First-principles data

At the TPSS level, rock salt magnesium telluride (uniaxial strain ε = +1% along [001]) shows an onset of the high-absorption region (α ≥ 10/μm) of 2.608 eV, a power reflection coefficient at 589 nm of 30.32 %, a refractive index n (λ = 589 nm) of 3.451, an extinction coefficient at 589 nm of 0.000, a refractive index n (λ = 193 nm) of 1.334 and an extinction coefficient at 193 nm of 2.678. According to HSE06+D3, PoBiBr (space group P3m1) (+3% uniaxial strain along [11-20]) has an onset of the high-absorption region (α ≥ 10/μm) of 2.155 eV, a power reflection coefficient at 589 nm of 35.93 %, a refractive index n (λ = 589 nm) of 3.945, an extinction coefficient at 589 nm of 0.421, a refractive index n (λ = 193 nm) of 0.621 and an extinction coefficient at 193 nm of 1.623.